First-principles data

* rhombohedral LaPb3 (R-3m): PBEsol highest zone-centre vibration of the computed cell 119.8 cm⁻¹